DFT results

derived from HSE06, and from the study of a defect (r²SCAN, against HSE06's band edges) run on orthorhombic Hf3O3N2 (Cmcm), Sc on the Hf site (Sc_Hf) finished: depth of the dopant acceptor level from the nearest band edge = 0.62 eV
derived from HSE06, and from the study of a defect (r²SCAN, against HSE06's band edges) run on 10H-SiC (P3m1), B on the Si site (B_Si) finished: depth of the dopant acceptor level from the nearest band edge = 0.67 eV